Calculated properties

Q: What does rVV10 give for the neutral B interstitial in YSc2Zn (P4/mmm) (32-atom supercell, referenced to the pure elements) (remark: doubtful: it includes the strain energy of another functional's geometry)?
A: The defect formation enthalpy ΔHf is 0.14 eV.

Q: What does HSE06 hybrid DFT give for a neutral vacancy on the As sublattice (4-fold site) in Y2Ni4CuAs3 (P-4m2) (supercell size: 30 atoms) (remark: doubtful: the average over energy may be far from the value at the Fermi level itself, and can even change the other way)?
A: The density of electronic states g(E) within roughly 0.4 eV on either side of the Fermi level is 0.392 states/eV per atom.

Task: estimate the PBEsol+DMFT result for FePdSb4 (P21/c).
Answer: largest local d moment surviving at long times in the paramagnet 0.445 μ_B, largest instantaneous d-electron local moment 1.734 μ_B and m*/m_band 1.349

Task: estimate the MACE-MPA-0 (machine-learned potential) result for the (100) surface of LaIrAuGa2 (P4/nmm) (6.4 Å film).
Answer: surface energy per unit area 0.93 J/m2